Calculated properties

The point defect Si_Al in ordered In0.5Al0.5Sb [R3m, No. 160] (+0.75% biaxial strain in the (0001) plane (cubic {111}), 1 in 7 substituted) was studied in PBEsol, where its substitution energy equals 1.38 eV.
Bi substituting for Sr in cubic SrTiO3 [Pm-3m] (1 in 8) was studied in r2SCAN, where its substitution energy equals 6.34 eV.
P substituting for Se in HfSSe [P3m1] (1 in 9) was studied in PBE+D3(BJ), where its substitution energy equals 2.11 eV.
Within LDA, P substituting for S (site 2 of 3) in Zr2S3Se [P3m1] (1 in 12) is found to have a substitution energy of 2.08 eV.
Within PBE+D3(BJ), In substituting for Ti in 1T-TiSe2 [P-3m1] (1 in 9) is found to have a substitution energy of 3.15 eV.
Within PBEsol, Al substituting for Si (12-fold site) in TiSi2 [C2/c] (1 in 20) is found to have a substitution energy of 0.25 eV.
Within SCAN, the point defect Mn_Li in anhydrous lithium hydroxide (LiOH) [P4/nmm, No. 129] ((001)-oriented, in-plane biaxial strain of -1%, 1 of 8 sites doped) (remark: doubtful: it includes the strain energy of another functional's geometry) is found to have a substitution energy of 3.72 eV.
Within rev-vdW-DF2, Ga substituting for Nb in NbWS3Te [P3m1] (1 in 4) (remark: doubtful: it includes the strain energy of another functional's geometry) is found to have a substitution energy of 1.97 eV.
Al substituting for Cd in CdHgS2 [R3m] (1 in 7) was studied in PET-MAD-S 1.6 (machine-learned potential), where its substitution energy equals -1.14 eV.
Within LDA, the point defect As_Se (site 1 of 3) in ordered MoS0.5Se1.5 [Pmn21, No. 31] (1 out of 12) (remark: doubtful: it includes the strain energy of another functional's geometry) is found to have a substitution energy of 1.38 eV.
Within PBEsol, the point defect P_O (next to 3 Cd and 1 Sn) in inverse spinel dicadmium stannate [Imma, No. 74] (1 out of 16) (remark: doubtful: it includes the strain energy of another functional's geometry) is found to have a substitution energy of 4.45 eV.
Within PBE, a vanadium atom occupying a Si lattice site (site 1 of 2) in GeSi2N4 [Cc, No. 9] (1 out of 8) is found to have a substitution energy of 1.40 eV.
Within SevenNet-l3i5 (machine-learned potential), the point defect F_Cl in monoclinic KO3Cl (1 out of 8) is found to have a substitution energy of 2.81 eV.
Within PBEsol, the point defect Mo_Hf in ordered Hf0.5Ti0.5Si2 [F222, No. 22] (1 out of 6) is found to have a substitution energy of -0.04 eV.
Within PBEsol, the point defect Mg_Al (next to 3 As and 1 P) in ordered AlP0.5As0.5 [R3m, No. 160] (+0.5% biaxial strain in the (0001) plane (cubic {111}), 1 in 14 substituted) is found to have a substitution energy of 1.07 eV.
Within LDA, the point defect La_Ba in BaAlSi [P-6m2, No. 187] (1 out of 8) is found to have a substitution energy of -0.40 eV.